Computed values

compound  symmetry  functional  remark  result
AgNb3O8  Ibam, no. 72  r2SCAN with spin–orbit coupling  -  undoped Seebeck coefficient (a, 900 K) -908 μV/K; undoped Seebeck coefficient (b, 900 K) -166 μV/K; undoped Seebeck coefficient (c, 900 K) -366 μV/K
CuGaSe4Sn  I-4, no. 82  HSE06 with spin–orbit coupling  -  undoped Seebeck coefficient (900 K) -403 μV/K
Cd3Te2S  P3m1  HSE06 with spin–orbit coupling  -  undoped Seebeck coefficient (600 K) -277 μV/K; undoped Seebeck coefficient (900 K) -214 μV/K
CsMo3Se3  P63/m, no. 176  r2SCAN with spin–orbit coupling  The undoped crystal's own electrons and holes change the coefficient by 10 μV/K or more up to 10²⁰ per cm³ at 300 K, up to 10²⁰ at 600 K and up to 10²⁰ at 900 K, and the second set's often at heavier doping and lower temperature too. Those values, of which some even have their sign reversed, hang on the gap, and on giving electrons and holes the same relaxation time. r2SCAN usually makes a gap too narrow. HSE06 gives these bands a gap of 0.02 eV  undoped Seebeck coefficient (a, 300 K) 8 μV/K; undoped Seebeck coefficient (a, 600 K) -240 μV/K; undoped Seebeck coefficient (a, 900 K) -270 μV/K; undoped Seebeck coefficient (c, 300 K) -1 μV/K; undoped Seebeck coefficient (c, 600 K) -2 μV/K; undoped Seebeck coefficient (c, 900 K) -7 μV/K
Sr4Bi2O  P21/m  HSE06 with spin–orbit coupling  -  undoped Seebeck coefficient (300 K) -143 μV/K; undoped Seebeck coefficient (600 K) -111 μV/K; undoped Seebeck coefficient (900 K) -99 μV/K
B4Rh8Zn5  Cmmm, no. 65  r2SCAN with spin–orbit coupling  The undoped crystal's own electrons and holes change the coefficient by 10 μV/K or more up to 10²¹ per cm³ at 300 K, up to 10²¹ at 600 K and up to 10²¹ at 900 K, and the second set's often at heavier doping and lower temperature too. Those values hang on the overlap, and on giving electrons and holes the same relaxation time. r2SCAN can close a real gap  undoped Seebeck coefficient (300 K) 3 μV/K; undoped Seebeck coefficient (600 K) 7 μV/K; undoped Seebeck coefficient (900 K) 9 μV/K
AsIn3Te3  Cm, no. 8  r2SCAN with spin–orbit coupling  The undoped crystal's own electrons and holes change the coefficient by 10 μV/K or more up to 10¹⁸ per cm³ at 300 K, up to 10¹⁹ at 600 K and up to 10²⁰ at 900 K, and the second set's often at heavier doping and lower temperature too. Those values, of which some even have their sign reversed, hang on the gap, and on giving electrons and holes the same relaxation time. r2SCAN usually makes a gap too narrow. HSE06 gives these bands a gap of 0.37 eV  undoped Seebeck coefficient (300 K) -97 μV/K; undoped Seebeck coefficient (600 K) -71 μV/K; undoped Seebeck coefficient (900 K) -71 μV/K
ErH3  P-3c1  DFT-HSE06  -  undoped Seebeck coefficient (a, 300 K) 15 μV/K; undoped Seebeck coefficient (a, 600 K) 10 μV/K; undoped Seebeck coefficient (a, 900 K) 9 μV/K; undoped Seebeck coefficient (c, 300 K) 67 μV/K; undoped Seebeck coefficient (c, 600 K) 47 μV/K; undoped Seebeck coefficient (c, 900 K) 41 μV/K
Bi6GeSe10  R-3m, no. 166  r2SCAN with spin–orbit coupling  The undoped crystal's own electrons and holes change the coefficient by 10 μV/K or more up to 10¹⁸ per cm³ at 300 K, up to 10¹⁹ at 600 K and up to 10²⁰ at 900 K, and the second set's often at heavier doping and lower temperature too. Those values, of which some even have their sign reversed, hang on the gap, and on giving electrons and holes the same relaxation time. r2SCAN usually makes a gap too narrow. HSE06 gives these bands a gap of 0.18 eV  undoped Seebeck coefficient (a, 300 K) -74 μV/K; undoped Seebeck coefficient (a, 600 K) -81 μV/K; undoped Seebeck coefficient (a, 900 K) -85 μV/K
MgTlY  P-62m, no. 189  r2SCAN with spin–orbit coupling  The undoped crystal's own electrons and holes change the coefficient by 10 μV/K or more up to 10²⁰ per cm³ at 300 K, up to 10²⁰ at 600 K and up to 10²¹ at 900 K, and the second set's often at heavier doping and lower temperature too. Those values, of which some even have their sign reversed, hang on the overlap, and on giving electrons and holes the same relaxation time. r2SCAN can close a real gap. HSE06 gives these bands no gap  undoped Seebeck coefficient (a, 300 K) -17 μV/K; undoped Seebeck coefficient (a, 600 K) -34 μV/K; undoped Seebeck coefficient (a, 900 K) -36 μV/K; undoped Seebeck coefficient (c, 300 K) -35 μV/K; undoped Seebeck coefficient (c, 600 K) -35 μV/K; undoped Seebeck coefficient (c, 900 K) -19 μV/K
SmIrSi3  I4mm  r2SCAN with spin–orbit coupling  The undoped crystal's own electrons and holes change the coefficient by 10 μV/K or more up to 10²¹ per cm³ at 300 K, up to 10²¹ at 600 K and up to 10²¹ at 900 K, and the second set's often at heavier doping and lower temperature too. Those values hang on the overlap, and on giving electrons and holes the same relaxation time. In the DFT code and without spin-orbit coupling, HSE06 gives these bands no gap  undoped Seebeck coefficient (300 K) 2 μV/K; undoped Seebeck coefficient (600 K) 4 μV/K; undoped Seebeck coefficient (900 K) 5 μV/K
PbTe2  Pa-3  HSE06 with spin–orbit coupling  -  undoped Seebeck coefficient (300 K) -39 μV/K; undoped Seebeck coefficient (600 K) 36 μV/K; undoped Seebeck coefficient (900 K) 78 μV/K
Ga4Sb2SnTe  I-42m, no. 121  HSE06 with spin–orbit coupling  -  undoped Seebeck coefficient (a, 600 K) -380 μV/K; undoped Seebeck coefficient (a, 900 K) -275 μV/K; undoped Seebeck coefficient (c, 600 K) -367 μV/K; undoped Seebeck coefficient (c, 900 K) -256 μV/K
AsFSrZn  P4/nmm, no. 129  r2SCAN with spin–orbit coupling  The undoped crystal's own electrons and holes change the coefficient by 10 μV/K or more up to 10¹⁸ per cm³ at 900 K, and the second set's often at heavier doping and lower temperature too. Those values hang on the gap, and on giving electrons and holes the same relaxation time. r2SCAN usually makes a gap too narrow. HSE06 gives these bands a gap of 1.42 eV  undoped Seebeck coefficient (600 K) -333 μV/K; undoped Seebeck coefficient (900 K) -196 μV/K
Cu2GeS2Se2Zn  Pmn21, no. 31  HSE06 with spin–orbit coupling  -  undoped Seebeck coefficient (900 K) -479 μV/K
TbCuPb  P63mc  r2SCAN with spin–orbit coupling  The undoped crystal's own electrons and holes change the coefficient by 10 μV/K or more up to 10²⁰ per cm³ at 300 K, up to 10²⁰ at 600 K and up to 10²¹ at 900 K, and the second set's often at heavier doping and lower temperature too. Those values, of which some even have their sign reversed, hang on the overlap, and on giving electrons and holes the same relaxation time. r2SCAN can close a real gap. In the DFT code and without spin-orbit coupling, HSE06 gives these bands no gap  undoped Seebeck coefficient (300 K) -16 μV/K; undoped Seebeck coefficient (600 K) -28 μV/K; undoped Seebeck coefficient (900 K) -34 μV/K